First-principles data

bare Mo(110) versus bare amorphous Al2O3, initial uptake of MoCl5 with no inhibitor, precursor pressure of 10 Pa
functional: transition-state theory on r2SCAN+rVV10 (no better than guessing on published processes)
remark: this method missed its lab check on sticking probabilities; first steps on ideal surfaces, not a film's selectivity; one patch of a glass that a learned potential made; this approach missed its lab check on selectivity; uptake on Mo(110) may be too high; uptake on bare Al2O3 may be too high
log10 of the uptake rate on Mo(110) over that on bare Al2O3 (250 °C): 0.0
log10 of the uptake rate on Mo(110) over that on bare Al2O3 (400 °C): 0.0
log10 of the uptake rate on Mo(110) over that on bare Al2O3 (550 °C): 0.0